DFT results

When the band of the O-H stretch of OH bonded to Si (one mode per cell) at the reacting site after the step O-H* + Hf(OiPr)4 → O-Hf(OiPr)3* + iPrOH on (101)-oriented alpha-cristobalite SiO2 with 4.9 Q3 Si-OH surface sites per nm² (computational cell 1.6 nm² in area) is calculated with PBEsol (remark: not checked against measurements; another conformer than in r2SCAN+rVV10; the product may have lower forms; rough, from few k-points), the in-plane IR intensity per cell (x + y) is 360 km/mol.